Relaxed structures from a DFT study of Si on W's site paired with one W vacancy in WSi2 (I4/mmm)

They can include metastable forms and reference structures, such as a clean host or a free molecule. Learned potentials proposed many of the starting structures, and made any amorphous part.

A periodic cell (Si201W98), relaxed in r2SCAN:
299
Lattice="0 0 15.6073 0 -16.057 0 16.057 0 0" pbc="T T T"
W 16.054 -16.051 0.004
W 3.217 -12.887 0.004
W 6.429 -12.873 0.004
W 9.658 -12.851 0.004
W 12.861 -12.847 0.004
W 0.009 -9.627 0.004
W 6.422 -9.647 0.004
W 9.611 -9.642 0.004
W 12.85 -9.629 0.004
Si 3.009 -9.341 0.002
W 3.195 -6.49 0.004
W 6.424 -6.423 0.004
W 9.63 -6.427 0.004
W 12.84 -6.42 0.004
W 16.032 -6.42 0.004
W 3.204 -3.251 0.004
W 6.418 -3.22 0.004
W 9.631 -3.215 0.004
W 12.841 -3.213 0.004
W 16.05 -3.196 0.004
W 3.217 -0.011 0.004
W 6.425 -0.013 0.004
W 9.631 -0.004 0.004
W 12.837 -0.009 0.004
Si 4.826 -14.478 1.302
Si 8.033 -14.466 1.293
Si 11.243 -14.469 1.296
Si 1.557 -14.429 1.263
Si 14.482 -14.424 1.258
Si 1.449 -11.43 1.251
Si 4.819 -11.264 1.261
Si 8.033 -11.264 1.297
Si 14.483 -11.288 1.261
Si 11.244 -11.239 1.296
Si 4.881 -8.013 1.296
Si 8.036 -8.025 1.298
Si 11.236 -8.032 1.291
Si 14.422 -8.025 1.303
Si 1.496 -7.944 1.346
Si 1.586 -4.81 1.298
Si 4.823 -4.82 1.293
Si 8.034 -4.814 1.293
Si 11.233 -4.816 1.292
Si 14.427 -4.804 1.296
Si 1.609 -1.604 1.297
Si 4.817 -1.611 1.291
Si 8.029 -1.611 1.292
Si 11.237 -1.605 1.291
Si 14.433 -1.602 1.297
Si 3.195 -16.05 2.611
Si 12.857 -16.045 2.61
Si 3.223 -12.864 2.609
Si 6.415 -12.851 2.612
Si 9.637 -12.856 2.619
Si 12.836 -12.853 2.616
Si 16.046 -12.861 2.614
Si 3.183 -9.654 2.609
Si 6.433 -9.651 2.612
Si 12.855 -9.655 2.611
Si 9.632 -9.641 2.619
Si 16.04 -9.636 2.617
Si 3.208 -6.419 2.619
Si 6.426 -6.425 2.62
Si 9.633 -6.425 2.618
Si 12.833 -6.422 2.62
Si 16.025 -6.403 2.633
Si 3.209 -3.217 2.619
Si 6.421 -3.216 2.617
Si 9.632 -3.213 2.618
Si 12.835 -3.209 2.619
Si 16.048 -3.207 2.62
Si 6.424 -0.011 2.619
Si 9.633 -0.007 2.618
Si 16.051 -0.012 2.616
W 1.596 -14.457 3.901
W 4.817 -14.464 3.911
W 8.026 -14.457 3.906
W 11.237 -14.457 3.909
W 14.451 -14.454 3.899
W 1.606 -11.244 3.884
W 4.809 -11.242 3.883
W 8.027 -11.25 3.907
W 11.238 -11.243 3.907
W 14.452 -11.249 3.898
W 1.595 -8.028 3.898
W 4.811 -8.042 3.886
W 8.025 -8.034 3.907
W 11.236 -8.036 3.903
W 14.441 -8.03 3.91
W 1.598 -4.822 3.905
W 4.811 -4.827 3.904
W 8.024 -4.823 3.906
W 11.234 -4.82 3.906
W 14.443 -4.817 3.91
W 1.605 -1.612 3.907
W 4.811 -1.613 3.903
W 8.025 -1.613 3.906
W 11.237 -1.607 3.906
W 14.446 -1.61 3.909
Si 3.212 -12.855 5.194
Si 6.42 -12.853 5.194
Si 9.632 -12.853 5.197
Si 12.838 -12.852 5.197
Si 16.055 -12.852 5.191
Si 3.206 -9.639 5.19
Si 6.423 -9.641 5.193
Si 9.631 -9.641 5.196
Si 12.838 -9.639 5.195
Si 16.048 -9.636 5.198
Si 3.208 -6.425 5.197
Si 6.418 -6.431 5.197
Si 9.631 -6.429 5.195
Si 12.837 -6.426 5.197
Si 16.048 -6.425 5.203
Si 3.208 -3.215 5.196
Si 6.418 -3.216 5.195
Si 9.631 -3.214 5.196
Si 12.838 -3.212 5.198
Si 16.051 -3.213 5.197
Si 3.21 -0.008 5.195
Si 6.42 -0.007 5.196
Si 9.63 -0.004 5.196
Si 12.841 -0.004 5.196
Si 16.053 -0.009 5.197
Si 1.603 -14.458 6.517
Si 4.815 -14.458 6.52
Si 8.024 -14.457 6.519
Si 11.236 -14.458 6.519
Si 14.446 -14.458 6.516
Si 1.603 -11.245 6.512
Si 4.815 -11.247 6.513
Si 8.025 -11.247 6.519
Si 11.236 -11.245 6.519
Si 14.445 -11.245 6.517
Si 1.599 -8.032 6.519
Si 4.815 -8.034 6.514
Si 8.024 -8.034 6.519
Si 11.234 -8.033 6.518
Si 14.444 -8.033 6.52
Si 1.601 -4.82 6.52
Si 4.814 -4.822 6.519
Si 8.024 -4.822 6.518
Si 11.234 -4.821 6.519
Si 14.443 -4.819 6.52
Si 1.603 -1.61 6.519
Si 4.814 -1.611 6.518
Si 8.025 -1.611 6.518
Si 11.234 -1.609 6.518
Si 14.445 -1.609 6.52
W 6.418 -12.851 7.807
W 9.632 -12.85 7.807
W 3.208 -12.849 7.807
W 12.843 -12.849 7.807
W 16.054 -12.85 7.807
W 3.21 -9.637 7.807
W 6.416 -9.641 7.807
W 9.628 -9.64 7.807
W 12.842 -9.639 7.807
W 16.053 -9.64 7.807
W 3.207 -6.429 7.807
W 6.418 -6.429 7.807
W 9.629 -6.429 7.807
W 12.84 -6.428 7.807
W 16.05 -6.426 7.807
W 3.207 -3.219 7.807
W 6.417 -3.218 7.807
W 9.629 -3.216 7.807
W 12.84 -3.215 7.807
W 16.054 -3.215 7.807
W 3.208 -0.005 7.807
W 6.418 -0.007 7.807
W 9.63 -0.005 7.807
W 12.84 -0.005 7.807
W 16.054 -0.004 7.807
Si 1.603 -14.458 9.097
Si 4.815 -14.458 9.095
Si 8.024 -14.457 9.096
Si 11.236 -14.458 9.096
Si 14.446 -14.458 9.098
Si 1.603 -11.245 9.103
Si 4.815 -11.247 9.101
Si 8.025 -11.247 9.096
Si 11.236 -11.245 9.096
Si 14.445 -11.245 9.098
Si 1.599 -8.031 9.096
Si 4.815 -8.034 9.101
Si 8.024 -8.034 9.096
Si 11.234 -8.033 9.096
Si 14.444 -8.033 9.094
Si 1.601 -4.82 9.095
Si 4.814 -4.822 9.096
Si 8.024 -4.822 9.097
Si 11.234 -4.821 9.096
Si 14.443 -4.819 9.095
Si 1.603 -1.61 9.095
Si 4.814 -1.611 9.097
Si 8.025 -1.611 9.096
Si 11.234 -1.609 9.097
Si 14.445 -1.609 9.095
Si 3.212 -12.855 10.421
Si 6.42 -12.853 10.421
Si 9.632 -12.853 10.418
Si 12.838 -12.852 10.418
Si 16.055 -12.852 10.424
Si 3.206 -9.638 10.424
Si 6.423 -9.641 10.421
Si 9.631 -9.64 10.419
Si 12.838 -9.639 10.419
Si 16.048 -9.636 10.416
Si 3.208 -6.425 10.417
Si 6.418 -6.431 10.418
Si 9.631 -6.429 10.419
Si 12.837 -6.426 10.418
Si 16.048 -6.425 10.411
Si 3.208 -3.215 10.418
Si 6.418 -3.216 10.42
Si 9.631 -3.214 10.419
Si 12.838 -3.212 10.417
Si 16.051 -3.213 10.417
Si 3.209 -0.008 10.42
Si 6.42 -0.007 10.419
Si 9.63 -0.004 10.419
Si 12.841 -0.004 10.418
Si 16.053 -0.009 10.418
W 1.596 -14.456 11.714
W 4.817 -14.463 11.704
W 8.026 -14.457 11.709
W 11.237 -14.457 11.706
W 14.451 -14.454 11.716
W 1.606 -11.243 11.731
W 4.809 -11.242 11.732
W 8.027 -11.25 11.708
W 11.238 -11.243 11.707
W 14.452 -11.249 11.716
W 1.595 -8.028 11.716
W 4.81 -8.042 11.729
W 8.025 -8.034 11.708
W 11.236 -8.036 11.711
W 14.441 -8.03 11.704
W 1.598 -4.822 11.709
W 4.811 -4.826 11.711
W 8.023 -4.823 11.708
W 11.234 -4.82 11.709
W 14.443 -4.817 11.705
W 1.605 -1.612 11.708
W 4.811 -1.613 11.711
W 8.025 -1.613 11.709
W 11.237 -1.607 11.709
W 14.446 -1.61 11.705
Si 3.195 -16.05 13.004
Si 12.857 -16.045 13.005
Si 3.222 -12.864 13.006
Si 6.415 -12.851 13.003
Si 9.637 -12.856 12.996
Si 12.836 -12.853 12.999
Si 16.046 -12.861 13.001
Si 3.182 -9.653 13.005
Si 6.433 -9.651 13.003
Si 12.855 -9.655 13.004
Si 9.632 -9.641 12.996
Si 16.04 -9.635 12.998
Si 3.208 -6.419 12.995
Si 6.426 -6.425 12.994
Si 9.633 -6.425 12.997
Si 12.833 -6.422 12.995
Si 16.025 -6.403 12.981
Si 3.209 -3.216 12.996
Si 6.421 -3.216 12.998
Si 9.632 -3.213 12.997
Si 12.835 -3.209 12.995
Si 16.048 -3.207 12.995
Si 6.424 -0.011 12.996
Si 9.633 -0.007 12.997
Si 16.051 -0.012 12.998
Si 4.826 -14.478 14.313
Si 8.033 -14.466 14.322
Si 11.243 -14.469 14.319
Si 8.033 -11.264 14.318
Si 11.244 -11.239 14.319
Si 4.881 -8.013 14.319
Si 8.036 -8.025 14.317
Si 11.236 -8.032 14.324
Si 14.422 -8.025 14.312
Si 1.496 -7.944 14.267
Si 1.586 -4.81 14.317
Si 4.823 -4.82 14.321
Si 8.034 -4.814 14.322
Si 11.233 -4.816 14.322
Si 14.427 -4.804 14.319
Si 1.609 -1.604 14.318
Si 4.817 -1.611 14.324
Si 8.029 -1.611 14.323
Si 11.237 -1.605 14.323
Si 14.433 -1.602 14.317
Si 1.557 -14.429 14.352
Si 14.482 -14.424 14.357
Si 1.449 -11.429 14.364
Si 4.819 -11.264 14.354
Si 14.483 -11.288 14.353

A periodic cell (Si201W98), relaxed in r2SCAN:
299
Lattice="0 0 15.6073 0 -16.057 0 16.057 0 0" pbc="T T T"
W 12.902 -16.053 0.003
W 6.413 -12.851 0.003
W 9.619 -12.846 0
W 12.78 -12.83 0.003
W 16.049 -9.698 0.002
W 6.429 -9.633 -0.001
W 12.832 -9.633 0.001
W 3.293 -0.081 0.014
W 6.441 -0.014 0.002
W 9.665 -0.001 0
Si 15.658 -15.805 0.307
Si 0.173 -12.466 0.329
Si 1.965 -14.347 1.237
Si 8.02 -14.466 1.29
Si 11.217 -14.452 1.299
Si 4.784 -14.423 1.254
Si 4.808 -11.267 1.251
Si 8.019 -11.234 1.29
Si 11.207 -11.222 1.296
Si 14.348 -11.212 1.318
Si 1.609 -8.038 1.291
Si 4.84 -8.032 1.287
Si 8.022 -8.031 1.282
Si 11.229 -8.021 1.285
Si 14.454 -8.04 1.283
Si 1.628 -4.832 1.286
Si 4.826 -4.823 1.282
Si 8.033 -4.818 1.284
Si 11.241 -4.821 1.282
Si 14.457 -4.829 1.285
Si 14.437 -1.69 1.3
Si 1.637 -1.626 1.254
Si 4.838 -1.626 1.294
Si 8.03 -1.611 1.283
Si 11.249 -1.61 1.285
Si 14.284 -14.306 1.398
Si 1.775 -11.158 1.372
Si 6.41 -16.055 2.604
Si 12.837 -16.043 2.619
Si 6.429 -12.852 2.61
Si 3.239 -12.825 2.625
Si 9.616 -12.845 2.617
Si 12.773 -12.815 2.645
Si 0.018 -9.641 2.614
Si 3.245 -9.593 2.635
Si 6.414 -9.647 2.605
Si 9.622 -9.625 2.613
Si 12.824 -9.614 2.625
Si 0.004 -6.427 2.612
Si 3.222 -6.426 2.611
Si 6.43 -6.421 2.61
Si 9.633 -6.421 2.61
Si 12.846 -6.424 2.608
Si 0.02 -3.224 2.598
Si 3.218 -3.213 2.604
Si 6.432 -3.219 2.61
Si 9.637 -3.213 2.608
Si 12.841 -3.223 2.616
Si 3.225 -0.037 2.597
Si 9.63 -0.009 2.614
Si 16.051 -16.029 2.667
Si 16.049 -12.827 2.703
W 1.61 -14.45 3.848
W 8.028 -14.457 3.904
W 11.223 -14.451 3.909
W 4.82 -14.448 3.899
W 14.413 -14.423 3.94
W 1.629 -11.216 3.928
W 4.824 -11.238 3.898
W 8.027 -11.237 3.906
W 11.223 -11.227 3.913
W 14.434 -11.229 3.911
W 1.606 -8.026 3.904
W 4.829 -8.024 3.909
W 8.028 -8.027 3.902
W 11.237 -8.023 3.903
W 14.452 -8.031 3.899
W 1.611 -4.822 3.899
W 4.823 -4.823 3.9
W 8.035 -4.818 3.901
W 11.244 -4.818 3.9
W 14.454 -4.819 3.899
W 1.602 -1.605 3.887
W 4.832 -1.623 3.911
W 8.035 -1.61 3.9
W 11.247 -1.608 3.9
W 14.458 -1.604 3.889
Si 16.052 -16.044 5.198
Si 0.002 -12.836 5.213
Si 3.221 -12.845 5.191
Si 6.429 -12.849 5.193
Si 9.623 -12.844 5.197
Si 12.824 -12.836 5.212
Si 3.222 -9.622 5.206
Si 6.429 -9.63 5.196
Si 9.625 -9.627 5.197
Si 12.836 -9.626 5.2
Si 16.052 -9.623 5.2
Si 0.003 -6.422 5.191
Si 3.218 -6.42 5.193
Si 6.429 -6.418 5.194
Si 9.633 -6.421 5.193
Si 12.848 -6.422 5.191
Si 0.002 -3.217 5.187
Si 3.216 -3.217 5.187
Si 6.428 -3.215 5.193
Si 9.637 -3.212 5.19
Si 12.849 -3.214 5.192
Si 3.218 -0.01 5.181
Si 6.427 -0.007 5.19
Si 9.629 -0.006 5.195
Si 12.835 -0.002 5.199
Si 1.614 -14.456 6.5
Si 4.823 -14.457 6.509
Si 8.027 -14.456 6.515
Si 11.231 -14.453 6.519
Si 14.443 -14.448 6.518
Si 1.613 -11.232 6.519
Si 4.824 -11.238 6.512
Si 8.026 -11.238 6.516
Si 11.229 -11.233 6.52
Si 14.445 -11.232 6.517
Si 1.609 -8.025 6.516
Si 4.825 -8.024 6.517
Si 8.028 -8.024 6.516
Si 11.237 -8.023 6.516
Si 14.45 -8.025 6.515
Si 1.61 -4.819 6.512
Si 4.821 -4.817 6.513
Si 8.032 -4.816 6.515
Si 11.241 -4.817 6.514
Si 14.454 -4.817 6.513
Si 1.61 -1.609 6.504
Si 4.821 -1.61 6.512
Si 8.03 -1.61 6.514
Si 11.239 -1.609 6.514
Si 14.451 -1.607 6.51
W -0.001 -12.84 7.79
W 3.22 -12.846 7.789
W 6.425 -12.848 7.802
W 9.631 -12.846 7.804
W 12.836 -12.839 7.803
W -0.001 -9.629 7.803
W 3.217 -9.628 7.801
W 6.427 -9.632 7.804
W 9.632 -9.63 7.805
W 12.842 -9.63 7.804
W 0.001 -6.423 7.801
W 3.214 -6.424 7.802
W 6.428 -6.421 7.804
W 9.636 -6.421 7.805
W 12.848 -6.422 7.803
W 0.002 -3.212 7.798
W 3.213 -3.216 7.797
W 6.428 -3.215 7.803
W 9.639 -3.213 7.804
W 12.85 -3.212 7.802
W 0.002 -0.006 7.788
W 3.216 -0.005 7.786
W 6.428 -0.005 7.8
W 9.635 -0.004 7.804
W 12.84 -0.003 7.8
Si 1.619 -14.458 9.078
Si 4.818 -14.458 9.092
Si 8.026 -14.457 9.094
Si 11.236 -14.455 9.092
Si 14.451 -14.453 9.08
Si 1.613 -11.24 9.085
Si 4.82 -11.242 9.093
Si 8.025 -11.241 9.095
Si 11.232 -11.236 9.093
Si 14.448 -11.236 9.09
Si 1.609 -8.03 9.093
Si 4.824 -8.027 9.093
Si 8.027 -8.027 9.097
Si 11.238 -8.025 9.095
Si 14.452 -8.028 9.095
Si 1.611 -4.818 9.091
Si 4.821 -4.817 9.093
Si 8.03 -4.814 9.097
Si 11.243 -4.816 9.096
Si 14.455 -4.818 9.093
Si 1.612 -1.605 9.089
Si 4.819 -1.608 9.091
Si 8.029 -1.609 9.096
Si 11.241 -1.609 9.095
Si 14.454 -1.605 9.093
Si 0.002 -16.049 10.396
Si 0.003 -12.852 10.37
Si 6.424 -12.854 10.413
Si 3.218 -12.849 10.41
Si 9.628 -12.849 10.414
Si 12.833 -12.847 10.402
Si 0.004 -9.635 10.412
Si 3.221 -9.63 10.405
Si 6.418 -9.645 10.418
Si 9.629 -9.634 10.415
Si 12.84 -9.631 10.412
Si 0.005 -6.426 10.414
Si 3.216 -6.426 10.413
Si 6.424 -6.422 10.416
Si 9.635 -6.423 10.418
Si 12.851 -6.426 10.417
Si 0.01 -3.216 10.412
Si 3.217 -3.213 10.413
Si 6.418 -3.205 10.418
Si 9.638 -3.208 10.419
Si 12.855 -3.21 10.416
Si 3.218 -0.006 10.417
Si 6.419 -0.004 10.416
Si 9.632 -0.004 10.415
Si 12.843 -0.002 10.409
W 1.609 -14.448 11.634
W 4.822 -14.452 11.7
W 8.03 -14.457 11.703
W 11.232 -14.454 11.703
W 14.415 -14.445 11.655
W 1.624 -11.226 11.681
W 4.815 -11.249 11.702
W 8.028 -11.244 11.703
W 11.234 -11.236 11.698
W 14.448 -11.249 11.713
W 1.607 -8.033 11.702
W 4.822 -8.033 11.7
W 8.026 -8.031 11.705
W 11.241 -8.029 11.705
W 14.455 -8.039 11.708
W 1.613 -4.829 11.7
W 4.819 -4.824 11.704
W 8.034 -4.818 11.704
W 11.249 -4.816 11.706
W 14.457 -4.822 11.701
W 1.609 -1.618 11.694
W 4.825 -1.615 11.694
W 8.034 -1.606 11.707
W 11.252 -1.606 11.707
W 14.47 -1.597 11.719
Si 0.019 -12.834 12.845
Si 0.062 -16.017 12.945
Si 6.393 -16.044 13.002
Si 12.879 -16.031 13.003
Si 3.151 -12.938 13.02
Si 6.415 -12.857 12.996
Si 9.624 -12.851 12.991
Si 12.82 -12.855 12.983
Si 0.033 -9.668 13.004
Si 6.401 -9.662 13.002
Si 3.216 -9.645 12.986
Si 9.623 -9.631 12.992
Si 12.842 -9.635 12.992
Si 0.009 -6.433 12.993
Si 3.219 -6.433 12.991
Si 6.427 -6.425 12.992
Si 9.633 -6.422 12.993
Si 12.85 -6.427 12.994
Si 0.024 -3.225 12.99
Si 3.206 -3.193 12.998
Si 6.426 -3.213 12.992
Si 9.64 -3.21 12.995
Si 12.863 -3.205 12.995
Si 9.636 -0.006 12.993
Si 3.121 -15.971 13.058
Si 8.019 -14.466 14.313
Si 11.234 -14.457 14.309
Si 14.489 -14.287 14.311
Si 1.757 -11.381 14.335
Si 4.751 -11.328 14.339
Si 8.014 -11.237 14.312
Si 11.211 -11.223 14.305
Si 14.393 -11.237 14.318
Si 1.611 -8.058 14.31
Si 4.838 -8.038 14.309
Si 8.025 -8.031 14.315
Si 11.231 -8.023 14.316
Si 14.454 -8.046 14.32
Si 1.631 -4.828 14.309
Si 4.827 -4.825 14.314
Si 8.032 -4.817 14.315
Si 11.241 -4.823 14.316
Si 14.455 -4.83 14.309
Si 1.605 -1.559 14.344
Si 4.829 -1.615 14.296
Si 8.029 -1.608 14.317
Si 11.258 -1.608 14.319
Si 14.491 -1.627 14.316
Si 4.756 -14.417 14.351
W 1.003 -14.278 14.604
W 3.223 -9.651 15.604
W 9.632 -9.632 15.605
W 3.217 -6.461 15.605
W 0.008 -6.438 15.604
W 6.427 -6.424 15.604
W 9.635 -6.422 15.605
W 12.849 -6.427 15.604
W 0.022 -3.235 15.598
W 3.236 -3.243 15.605
W 6.436 -3.221 15.603
W 9.646 -3.212 15.605
W 12.858 -3.215 15.604

A periodic cell (Si201W98), relaxed in r2SCAN:
299
Lattice="0 0 15.6073 0 -16.057 0 16.057 0 0" pbc="T T T"
W 9.627 -12.844 -0.001
W 12.815 -12.846 0.01
W 6.409 -9.593 -0.001
W 9.608 -9.629 0.005
W 12.813 -9.623 0.011
W 3.227 -6.488 0.008
W 6.442 -6.394 0.003
W 9.63 -6.416 0.003
W 12.832 -6.416 0.004
W 16.047 -6.413 0.012
W 3.215 -3.235 -0.001
W 6.427 -3.217 0.001
W 9.634 -3.205 0.001
W 12.838 -3.215 0.003
W 16.051 -3.21 0.001
W 16.028 -0.064 0
W 9.628 0.001 0.001
W 12.823 -0.012 0.004
W 15.946 -9.559 0.05
Si 3.563 -9.229 0.286
Si 4.525 -11.519 1.041
Si 1.618 -14.497 1.225
Si 4.744 -14.387 1.23
Si 8.022 -14.46 1.289
Si 11.232 -14.458 1.296
Si 14.477 -14.409 1.254
Si 14.466 -11.291 1.272
Si 8.005 -11.238 1.29
Si 11.229 -11.232 1.298
Si 1.488 -11.088 1.311
Si 1.522 -7.975 1.329
Si 8.048 -8.017 1.3
Si 11.232 -8.026 1.294
Si 14.415 -8.012 1.309
Si 1.591 -4.817 1.291
Si 4.825 -4.803 1.296
Si 8.051 -4.793 1.293
Si 11.236 -4.811 1.292
Si 14.443 -4.821 1.287
Si 1.597 -1.621 1.299
Si 4.835 -1.611 1.294
Si 8.028 -1.598 1.289
Si 11.236 -1.6 1.292
Si 14.427 -1.611 1.296
Si 5.014 -7.877 1.41
Si 16.042 -16.054 2.595
Si 6.4 -16.033 2.597
Si 12.852 -16.04 2.607
Si 3.193 -12.887 2.579
Si 6.409 -12.837 2.592
Si 9.623 -12.845 2.611
Si 12.824 -12.849 2.615
Si 16.002 -12.845 2.571
Si 6.41 -9.668 2.605
Si 9.626 -9.634 2.617
Si 12.843 -9.646 2.613
Si 15.991 -9.604 2.624
Si 3.203 -6.406 2.625
Si 9.639 -6.416 2.62
Si 12.829 -6.414 2.621
Si 16.03 -6.409 2.627
Si 3.208 -3.212 2.615
Si 6.427 -3.2 2.616
Si 9.637 -3.2 2.617
Si 12.836 -3.209 2.616
Si 16.042 -3.21 2.617
Si 3.207 -0.011 2.602
Si 9.627 0.002 2.613
Si 3.239 -9.576 2.676
Si 6.477 -6.363 2.654
W 1.591 -11.234 3.832
W 1.572 -14.453 3.867
W 4.803 -14.454 3.896
W 11.225 -14.452 3.909
W 14.429 -14.462 3.913
W 8.017 -14.449 3.9
W 4.789 -11.24 3.865
W 8.018 -11.239 3.901
W 11.224 -11.239 3.909
W 14.426 -11.239 3.92
W 1.592 -8.015 3.917
W 4.831 -8.002 3.925
W 8.024 -8.023 3.907
W 11.229 -8.025 3.909
W 14.425 -8.008 3.927
W 1.603 -4.816 3.904
W 4.818 -4.811 3.907
W 8.036 -4.803 3.914
W 11.233 -4.811 3.91
W 14.44 -4.811 3.91
W 1.6 -1.61 3.904
W 4.813 -1.607 3.903
W 8.023 -1.601 3.903
W 11.235 -1.601 3.906
W 14.439 -1.609 3.91
Si 6.415 -16.053 5.187
Si 9.627 -16.053 5.193
Si 12.839 -16.053 5.197
Si 3.196 -12.849 5.161
Si 6.415 -12.846 5.179
Si 9.627 -12.847 5.193
Si 12.826 -12.849 5.201
Si 16.039 -12.847 5.17
Si 3.202 -9.63 5.195
Si 6.416 -9.641 5.187
Si 9.629 -9.635 5.196
Si 12.833 -9.636 5.201
Si 16.04 -9.631 5.194
Si 3.206 -6.41 5.204
Si 6.429 -6.412 5.212
Si 9.634 -6.421 5.199
Si 12.833 -6.418 5.204
Si 16.042 -6.414 5.204
Si 3.204 -3.205 5.195
Si 6.422 -3.203 5.197
Si 9.636 -3.197 5.199
Si 12.839 -3.205 5.199
Si 16.047 -3.209 5.196
Si 3.199 0 5.184
Si 16.046 -0.003 5.19
Si 1.592 -14.453 6.499
Si 4.809 -14.451 6.501
Si 8.023 -14.451 6.509
Si 11.235 -14.453 6.518
Si 14.445 -14.454 6.513
Si 1.591 -11.242 6.501
Si 4.81 -11.244 6.489
Si 8.024 -11.242 6.509
Si 11.234 -11.24 6.52
Si 14.441 -11.242 6.517
Si 1.593 -8.026 6.517
Si 4.817 -8.027 6.518
Si 8.028 -8.029 6.515
Si 11.236 -8.029 6.52
Si 14.441 -8.028 6.524
Si 1.598 -4.814 6.519
Si 4.815 -4.812 6.518
Si 8.033 -4.809 6.52
Si 11.236 -4.813 6.52
Si 14.443 -4.814 6.52
Si 1.597 -1.605 6.513
Si 4.812 -1.602 6.512
Si 8.026 -1.601 6.515
Si 11.238 -1.601 6.518
Si 14.445 -1.604 6.518
W 3.201 -12.849 7.777
W 6.419 -12.85 7.789
W 9.63 -12.847 7.803
W 12.843 -12.848 7.813
W 16.049 -12.849 7.795
W 3.206 -9.633 7.785
W 6.421 -9.633 7.793
W 9.63 -9.634 7.805
W 12.838 -9.636 7.813
W 16.051 -9.638 7.802
W 3.209 -6.422 7.805
W 6.424 -6.418 7.806
W 9.632 -6.421 7.807
W 12.84 -6.421 7.811
W 16.051 -6.42 7.808
W 3.208 -3.212 7.803
W 6.421 -3.21 7.804
W 9.633 -3.207 7.808
W 12.841 -3.21 7.809
W 16.053 -3.212 7.807
W 3.205 -0.002 7.798
W 6.418 0.001 7.801
W 9.631 0.001 7.805
W 12.841 0 7.811
W 16.055 -0.003 7.806
Si 1.604 -14.452 9.088
Si 4.811 -14.451 9.087
Si 8.028 -14.455 9.088
Si 11.239 -14.451 9.098
Si 14.451 -14.452 9.104
Si 1.597 -11.241 9.092
Si 4.817 -11.248 9.07
Si 8.03 -11.243 9.086
Si 11.24 -11.242 9.099
Si 14.45 -11.243 9.106
Si 1.596 -8.031 9.093
Si 4.817 -8.028 9.086
Si 8.031 -8.028 9.091
Si 11.24 -8.031 9.1
Si 14.448 -8.035 9.101
Si 1.601 -4.821 9.097
Si 4.814 -4.817 9.093
Si 8.032 -4.813 9.095
Si 11.239 -4.817 9.1
Si 14.445 -4.818 9.099
Si 1.601 -1.608 9.093
Si 4.815 -1.607 9.09
Si 8.025 -1.602 9.095
Si 11.24 -1.601 9.1
Si 14.447 -1.605 9.098
Si 6.421 -16.054 10.414
Si 9.635 -16.055 10.417
Si 12.85 -16.051 10.426
Si 0.011 -12.844 10.417
Si 3.214 -12.841 10.406
Si 6.436 -12.848 10.395
Si 9.637 -12.848 10.415
Si 12.846 -12.846 10.429
Si 3.212 -9.652 10.377
Si 6.435 -9.637 10.396
Si 9.638 -9.637 10.415
Si 12.851 -9.642 10.429
Si 16.049 -9.639 10.431
Si 3.205 -6.428 10.413
Si 6.43 -6.419 10.406
Si 9.638 -6.426 10.417
Si 12.85 -6.434 10.423
Si 16.047 -6.425 10.419
Si 3.207 -3.218 10.413
Si 6.424 -3.213 10.412
Si 9.637 -3.204 10.416
Si 12.845 -3.213 10.419
Si 16.053 -3.218 10.417
Si 3.209 -0.007 10.406
Si 16.054 -0.007 10.421
W 4.867 -11.256 11.626
W 1.619 -14.479 11.713
W 8.029 -14.456 11.696
W 11.24 -14.452 11.707
W 4.804 -14.444 11.716
W 14.465 -14.447 11.733
W 14.454 -11.26 11.733
W 1.617 -11.237 11.672
W 8.037 -11.238 11.699
W 11.239 -11.24 11.708
W 1.595 -8.02 11.692
W 4.821 -8.033 11.709
W 8.027 -8.023 11.7
W 11.236 -8.031 11.711
W 14.447 -8.033 11.708
W 1.605 -4.824 11.71
W 4.817 -4.825 11.704
W 8.032 -4.813 11.702
W 11.237 -4.817 11.706
W 14.45 -4.823 11.711
W 1.606 -1.624 11.699
W 4.823 -1.617 11.695
W 8.026 -1.605 11.704
W 11.24 -1.604 11.707
W 14.445 -1.612 11.704
Si 3.204 -9.61 12.851
Si 6.41 -16.044 13
Si 12.855 -16.043 13.009
Si 0.06 -12.814 13.004
Si 3.175 -12.802 13.001
Si 6.428 -12.849 12.986
Si 9.634 -12.846 12.995
Si 12.847 -12.845 13.017
Si 6.424 -9.655 12.985
Si 12.866 -9.652 13.014
Si 9.637 -9.633 12.994
Si 0.005 -6.456 13.007
Si 3.19 -6.433 13.001
Si 6.449 -6.399 12.979
Si 9.639 -6.422 12.996
Si 12.841 -6.426 12.999
Si 3.21 -3.226 12.992
Si 6.43 -3.211 12.991
Si 9.638 -3.204 12.994
Si 12.839 -3.214 12.997
Si 16.05 -3.226 12.996
Si 3.242 -0.041 12.976
Si 9.634 -0.002 12.995
Si 16.049 -0.018 13.004
Si 0.075 -9.725 13.072
Si 1.672 -14.665 14.272
Si 8.026 -14.462 14.308
Si 11.235 -14.458 14.319
Si 4.794 -14.438 14.347
Si 4.913 -11.26 14.252
Si 8.031 -11.235 14.313
Si 11.234 -11.233 14.32
Si 8.027 -8.028 14.314
Si 11.24 -8.031 14.324
Si 14.435 -8.027 14.312
Si 4.923 -7.932 14.274
Si 1.593 -4.841 14.324
Si 4.827 -4.812 14.312
Si 8.049 -4.799 14.314
Si 11.238 -4.814 14.319
Si 14.438 -4.818 14.322
Si 1.597 -1.638 14.307
Si 4.838 -1.62 14.311
Si 8.026 -1.597 14.319
Si 11.24 -1.6 14.321
Si 14.428 -1.613 14.315
Si 14.462 -14.435 14.376
Si 14.475 -11.27 14.388
Si 1.621 -8.202 14.351
W 2.506 -10.999 14.724
Si 0.943 -12.788 15.312
W 6.447 -12.857 15.593
W 3.227 -0.05 15.601
W 6.427 -0.011 15.603
